Computed values

| Crystal | Case | Method | Remark | Result |
|---|---|---|---|---|
| clean Pt(111) surface | one impact of a neutral 4 eV Xe atom, θi = 45° from the normal, impact parameters b1 = 0.97 Å and b2 = 1.34 Å (both top-layer Pt), Ts = 0 K, depth = 0 at the topmost host atom, negative above | r2SCAN molecular dynamics | one trajectory, not a mean | nearest-neighbor distance of the projectile at t = 166.8 fs 2.40 angstrom; nearest-neighbor distance of the projectile at t = 172.8 fs 2.41 angstrom; nearest-neighbor distance of the projectile at t = 244.8 fs 3.25 angstrom; nearest-neighbor distance of the projectile at t = 280.8 fs 3.55 angstrom; nearest-neighbor distance of the projectile at t = 316.8 fs 3.83 angstrom; nearest-neighbor distance of the projectile at t = 388.8 fs 4.68 angstrom |
| Si(100)-2×1 fully covered by F-Si-Si-F dimers | one impact of a neutral 25 eV Ar atom, incident along the normal, aimed at a point 0.1 Å from the highest Si atom, on a line that passes 0.59 Å from F 1.5 Å above the top and 0.10 Å from Si at the top, slab at 0 K, depths below the host's highest atom, negative above it | r2SCAN molecular dynamics | one trajectory, not a mean | nearest-neighbor distance of the projectile at t = 42.2 fs 2.32 angstrom; nearest-neighbor distance of the projectile at t = 61.6 fs 2.23 angstrom; nearest-neighbor distance of the projectile at t = 103.5 fs 3.14 angstrom; nearest-neighbor distance of the projectile at t = 146.3 fs 2.75 angstrom; nearest-neighbor distance of the projectile at t = 215.3 fs 3.18 angstrom; nearest-neighbor distance of the projectile at t = 247.4 fs 3.51 angstrom |
| (0001) surface of graphite | one impact of a neutral 5 eV Ar atom, θi = 45° from the normal, impact parameters b1 = 1.47 Å and b2 = 0.92 Å (both top-layer C), Ts = 0 K, depth = 0 at the topmost host atom, negative above | r2SCAN molecular dynamics | one trajectory, not a mean | nearest-neighbor distance of the projectile at t = 80.6 fs 2.85 angstrom; nearest-neighbor distance of the projectile at t = 98.8 fs 3.06 angstrom; nearest-neighbor distance of the projectile at t = 117 fs 3.29 angstrom; nearest-neighbor distance of the projectile at t = 135.2 fs 3.51 angstrom; nearest-neighbor distance of the projectile at t = 153.3 fs 3.79 angstrom |
| clean W(100) surface | one impact of a neutral 15 eV He atom, normal incidence, impact parameters 1.46 and 1.59 Å to two top-layer W atoms, slab at 0 K, depth measured from the topmost host atom, positive inward | r2SCAN molecular dynamics | one trajectory, not a mean | nearest-neighbor distance of the projectile at t = 0.5 fs 3.49 angstrom; nearest-neighbor distance of the projectile at t = 2.9 fs 2.91 angstrom; nearest-neighbor distance of the projectile at t = 5.4 fs 2.38 angstrom; nearest-neighbor distance of the projectile at t = 7.9 fs 1.91 angstrom; nearest-neighbor distance of the projectile at t = 10.5 fs 1.58 angstrom; nearest-neighbor distance of the projectile at t = 13.6 fs 1.54 angstrom |
| clean monoclinic HfO2(-111) surface | one impact of a neutral 25 eV Ar atom, incident along the normal, aimed at a point 0.1 Å from the highest atom, which is O, on a line that passes 0.10 Å from O at the top and 1.82 Å from Hf 0.9 Å below the top, slab at 0 K, depths below the host's highest atom, negative above it | r2SCAN molecular dynamics | one trajectory, not a mean | nearest-neighbor distance of the projectile at t = 77.5 fs 2.95 angstrom; nearest-neighbor distance of the projectile at t = 117.6 fs 2.94 angstrom; nearest-neighbor distance of the projectile at t = 158.2 fs 3.29 angstrom; nearest-neighbor distance of the projectile at t = 197.2 fs 3.47 angstrom; nearest-neighbor distance of the projectile at t = 236.2 fs 3.85 angstrom |
| 1L-MoS2 | one impact of a neutral 35 eV Ar atom, normal incidence, aimed 0.1 Å from the center of the widest gap in the top layer, impact parameters 1.73 and 1.87 Å to two top-layer S atoms, slab temperature 0 K, depth measured from the topmost host atom (negative above it) | r2SCAN molecular dynamics | one trajectory, not a mean | nearest-neighbor distance of the projectile at t = 37.4 fs 2.10 angstrom; nearest-neighbor distance of the projectile at t = 70.7 fs 2.35 angstrom; nearest-neighbor distance of the projectile at t = 159.7 fs 2.29 angstrom; nearest-neighbor distance of the projectile at t = 198 fs 3.08 angstrom; nearest-neighbor distance of the projectile at t = 217.9 fs 3.77 angstrom |